Simulation summary

With DFT-r2SCAN, we obtain for an O vacancy decorated with 2 H atoms in the interfacial region of HfSiO4 on Si(001) (0.4 Å inside the amorphous HfSiO4 layer from interface 1, the top (001) Si face) (remark: one site in one model; the passivant doesn't stay bonded at the defect; this method missed its lab check) a H-H bond length (charge state 0) of 0.745 Å, a harmonic H-H stretch wavenumber (charge state 0) of 4335 cm-1, an anharmonic H-H stretch wavenumber (charge state 0) of 4076 cm-1, a harmonic D-D stretch wavenumber (charge state 0) of 3066 cm-1 and an anharmonic D-D stretch wavenumber (charge state 0) of 2936 cm-1.